Computed values

With DFT-r2SCAN, we obtain for VTi4N4 (space group I4/m, no. 87) an average DOS within approximately ±0.2 eV of the Fermi level of 0.433 states/eV per atom.

With MS2, we obtain for wurtzite BeO (space group P6_3mc, no. 186) an onset energy of strong light absorption (abs. coeff. 10/μm) of 8.419 eV, a R(589 nm) of 6.898 %, a 589 nm refractive index of 1.712, an optical constant k at λ = 589 nm of 0.000, a 193 nm refractive index of 1.855 and an optical constant k at λ = 193 nm of 0.000. Experiment gives it a refractive index of 1.72 (hexagonal, at 589 nm).